Calculated properties

Crystal  Space group  Method  D_calc [g cm⁻³]  Cohesive energy of the solid [eV atom⁻¹]  Total density of states (TDOS) at E_F [per eV per atom]
NiMn4N5  R-3m  DFT-r2SCAN  6.42  4.56  0.291